Simulation summary

With HSE06 on r2SCAN+rVV10 geometries, we obtain for a free-standing HfO2 slab (parent phase: monoclinic P21/c, orientation: (110), cation layers: 5) (zero adsorbate coverage) (remark: not checked against measurements) an E_surf (mean of both faces) of 1.73 J/m^2, a ΔE vs. bulk monoclinic (P21/c) of 816.4 meV per cation and a vacuum-level difference ΔE_vac between the two sides (absolute value) of 0.04 eV.

With r2SCAN+rVV10//rev-vdW-DF2, we obtain for a (211) slab of ruthenium aluminide in Pm-3m (remark: not checked against measurements) an E_surf of 3.04 J/m^2.

With LDA on r2SCAN+rVV10 geometries, we obtain for an isolated GaN(110) slab of 16 cation planes built from the B1 (Fm-3m) phase (zero adsorbate coverage) (remark: not checked against measurements) an E_surf (mean of both faces) of 0.69 J/m^2, an energy above the bulk wurtzite phase (P63mc) of 940.0 meV per cation, an energy of the crystal that it was cut from relative to the bulk wurtzite (P63mc) phase of 872.5 meV per cation and a vacuum-level difference ΔE_vac between the two sides (absolute value) of 0.00 eV.

Calculations on a free-standing (110) film of 10 cation layers cut from polar orthorhombic (Pca21) Hf0.5Zr0.5O2 (polar axis c, Hf and Zr in alternate planes, bare) with LDA on r2SCAN+rVV10 geometries (remark: not checked against measurements) yield an E_surf (mean of both faces) of 1.79 J/m^2, a ΔE vs. bulk monoclinic (P21/c) of 454.4 meV per cation, a relative energy of the parent bulk polymorph, referenced to bulk monoclinic P21/c of 43.9 meV per cation and a vacuum-level difference ΔE_vac between the two sides (absolute value) of 0.01 eV.

With r2SCAN+rVV10, we obtain for a (100)-cut slab of alpha-PbO2-type GeO2 (Pbcn) with 5 cationic layers and vacuum on both sides (indices based on a 4.3 × 5.3 × 4.8 Å unit cell, bare surfaces) (remark: not checked against measurements) an E_surf (mean of both faces) of 2.10 J/m^2, an energy with the rutile-structured bulk (P42/mnm) taken as zero of 766.5 meV per cation, a ΔE_bulk of the parent crystal vs. rutile (P42/mnm) of 99.7 meV per cation and a vacuum-level difference ΔE_vac between the two sides (absolute value) of 0.01 eV.

Calculations on a freestanding AlN thin film with (10-10) orientation and 2 cation layers derived from the wurtzite structure (P63mc) (zero adsorbate coverage) with HSE06 on r2SCAN+rVV10 geometries (remark: not checked against measurements; it may have no barrier to the lower form; only metastable) yield an E_surf (mean of both faces) of 2.19 J/m^2, an energy above the bulk wurtzite phase (P63mc) of 1053.3 meV per cation and a vacuum-level difference ΔE_vac between the two sides (absolute value) of 0.00 eV.

With one-shot HSE06 on r2SCAN+rVV10 orbitals and geometries, we obtain for a free-standing (101) film of 8 cation layers cut from tetragonal (P42/nmc) ZrO2 (indexed on a 3.6 × 3.6 × 5.2 Å cell, bare) (remark: not checked against measurements) an E_surf (mean of both faces) of 1.16 J/m^2, a ΔE vs. bulk monoclinic (P21/c) of 302.5 meV per cation and a relative energy of the parent bulk polymorph, referenced to bulk monoclinic P21/c of 96.6 meV per cation.

Calculations on a free-standing (-201) film of 10 cation layers cut from β (C2/m) Ga2O3 (indexed on a 12.2 × 3.0 × 5.8 Å cell, bare) with r2SCAN on r2SCAN+rVV10 geometries (remark: not checked against measurements) yield an E_surf (mean of both faces) of 1.08 J/m^2, an energy relative to the bulk β (C2/m) phase of 151.7 meV per cation and a vacuum-level difference ΔE_vac between the two sides (absolute value) of 0.00 eV.

With one-shot HSE06 on r2SCAN+rVV10 orbitals and geometries, we obtain for a freestanding (110)-oriented cubic fluorite CeO2 (Fm-3m) film 8 cation layers thick (42 Å² surface cell, 1 × (one O swapped for 2 Cl) on each of the top and bottom faces) (remark: not checked against measurements) an E_surf (mean of both faces, relative to the crystal and free HCl and H2O at 0 K) of 0.32 J/m^2, an energy relative to the bulk cubic (fluorite, Fm-3m) phase and free HCl and H2O at 0 K of 105.3 meV per cation, a formation energy of the Cl-substituted slab from the clean slab and HCl with loss of H2O, per O replaced by 2 Cl (negative if favourable) of -2.179 eV and an ionization energy shift with respect to the bare film (referenced to the bulk band edge, average of both faces) of 3.15 eV.

Calculations on a (112) slab of niobium trialuminide in I4/mmm (axes: 3.8 × 3.8 × 8.6 Å) with r2SCAN+rVV10//rev-vdW-DF2 (remark: not checked against measurements) yield an E_surf of 2.03 J/m^2.

With LDA on r2SCAN+rVV10 geometries, we obtain for a free-standing α-Al2O3(0001) slab (corundum, R-3c) with 8 cation layers (indexed with a = 4.8 Å, b = 4.8 Å, c = 13.0 Å, 1 × (O → NH) per 20 Å² on each surface) (remark: not checked against measurements) an E_surf (mean of both faces, relative to the crystal and free NH3 and H2O at 0 K) of 3.15 J/m^2, an energy relative to the bulk α (corundum, R-3c) phase and free NH3 and H2O at 0 K of 480.6 meV per cation and a formation energy per NH replacing one O of the pristine slab, using NH3 and producing H2O (negative if favorable) of 1.374 eV.

With RPBE//rev-vdW-DF2, we obtain for the (210) surface of CoSi2 in Fm-3m (outer planes as cut: Si2/Co/Si2/Co at depths of 0.0/0.6/1.2/1.8 Å) (remark: not checked against measurements) an E_surf (at mid-range chemical potentials) of 1.59 J/m^2.

Calculations on a (110) slab of molybdenum disilicide (C11b structure, unreconstructed) with r2SCAN+rVV10 on rescaled PBEsol geometries (remark: not checked against measurements) yield an E_surf of 2.57 J/m^2.

With r2SCAN+rVV10//rev-vdW-DF2, we obtain for a (111) slab of hafnium monosilicide in Pnma (outer planes as cut: Hf/Si/Hf/Si at depths of 0.0/0.3/0.4/1.1 Å, axes: 6.9 × 3.8 × 5.2 Å) (remark: not checked against measurements) an E_surf of 2.61 J/m^2.

With LDA on rescaled PBEsol geometries, we obtain for a (132) slab of nickel disilicide (structure: fluorite (C1), reconstruction: none, vicinal to: (111), terrace termination: full Si-Ni-Si layer, edge termination: third lowest in PBEsol energy at mid-range μ, least coordinated atom: Ni (CN 4), Si deficiency relative to bulk and terraces: 1 per period) (remark: not checked against measurements) an E_surf (chemical potentials midway between the pure elements' limits) of 1.63 J/m^2.

With r2SCAN+rVV10//rev-vdW-DF2, we obtain for a (011) slab of titanium disilicide in Fddd (outer planes as cut: Si2/Si2/Ti2/Si2 at depths of 0.0/1.0/2.0/3.0 Å, axes: 4.8 × 8.3 × 8.5 Å) (remark: not checked against measurements) an E_surf (at mid-range chemical potentials) of 2.17 J/m^2.